Simulation summary

According to transition-state theory on optB88-vdW//r²SCAN+rVV10 (no better than guessing on published processes), the initial uptake of Hf(NO3)4 after the inhibitor acetic acid (100 Pa; a full layer wherever it stays) on clean Cu(111) vs. amorphous SiO₂ with 4.1 OH/nm² (precursor pressure of 10 Pa) (remark: r2SCAN+rVV10 missed its lab check on sticking probabilities; first steps on ideal surfaces, not a film's selectivity; one patch of a glass that a learned potential made; the limits are for a further step that takes 1 s or no time; the slab has a lower form; this approach missed its lab check on selectivity; uptake on Cu(111) is rough) has a lower estimate of log10 of the relative uptake rate, Cu(111) vs. SiO₂, at T = 150 °C of -8.7 and an upper bound of log_10(r_Cu(111)/r_SiO₂), r = uptake rate, at 150 °C of 0.1.